Compound  Symmetry  Case  Theory  Remark  Change in total supercell magnetisation on introducing a vacancy [Bohr magnetons]
Ni2FeSbO6  R3  neutral Fe vacancy  r²SCAN+U  -  4
CaNb3O6  Immm  V_O^0 center  DFT (r2SCAN)  -  0.00
NaNdTiO4  P4/nmm  neutral O vacancy  DFT (r2SCAN)  4f moments left out  0.00
AgBiCl4  C2/c  V_Bi^0 center  DFT (r2SCAN)  -  1
AgSbBr4  C2/c  V_Sb^0 center  r²SCAN+rVV10  -  0.00
Ho2TeS2  Immm  V_S^0 center  DFT (r2SCAN)  4f moments left out  0.00
YThN2  P4/mmm  V_N^0 center  DFT (r2SCAN)  -  0.00
ZnSnBi2  I-42d  V_Zn^0 center  DFT (r2SCAN)  -  0.00
Y2NiRuO6  P21/c  V_O^0 center  DFT (r2SCAN)  -  0.00
Sr4GeN4  C2/c  neutral N vacancy  DFT (r2SCAN)  unsure  0.00
Ca2TiWO6  P21/c  V_O^0 center  r²SCAN+U  -  0.00
PdRh2Se4  C2/m  V_Se^0 center  DFT (r2SCAN)  -  0.00
CePt2Be2N  I4/mmm  V_N^0 center  DFT-PBEsol  -  -0.34
CdZn4Te4Se  Imm2  V_Cd^0 center  r²SCAN+rVV10  -  0.00
Cu2GeS3  Imm2  V_Cu^0 center  DFT (r2SCAN)  -  0.00
Na2NiSiO4  Pc  V_O^0 center  r²SCAN+U  -  0.00
Mn3Ga2Si3O12 garnet  -  V_O^0 center  r²SCAN+U  -  0.00
HP3-SiS2  -  V_Si^0 center  r²SCAN+rVV10  -  0.00
Cu3SbSe4  I-42m  neutral Cu vacancy  DFT (r2SCAN)  -  0.00
CdAlSbTe  R3m  V_Cd^0 center  r²SCAN+rVV10  -  0.94
Y2In  P63/mmc  V_In^0 center  DFT (r2SCAN)  -  -0.52
Sc5Ti3N8  R-3m  V_N^0 center  DFT (r2SCAN)  -  0.00
Na2Fe(SO4)F3  P21/m  V_Fe^0 center  r²SCAN+U  -  4
orthorhombic perovskite PbRuO3  Pnma  V_O^0 center  DFT (r2SCAN)  -  -0.07
Pd4Cu3Ga2  P-3m1  V_Ga^0 center  DFT (r2SCAN)  -  0.00
ordered Cd0.2Zn0.8S  Cmc21  V_S^0 center  DFT (r2SCAN)  -  0.00
Sr3Pt3Zn2  Cmcm  V_Zn^0 center  DFT (r2SCAN)  -  0.00
AgHg2InS4  I-42m  V_Ag^0 center  r²SCAN+rVV10  -  0.00
HfSn2O6  Pbcn  V_O^0 center  DFT (r2SCAN)  -  0.00
NaZnP  P63/mmc  V_Zn^0 center  DFT (r2SCAN)  -  0.00
wurtzite CdTe  P63mc  V_Te^0 center  r²SCAN+rVV10  -  0.00
BaTa6O16  Amm2  neutral O vacancy  DFT (r2SCAN)  -  0.00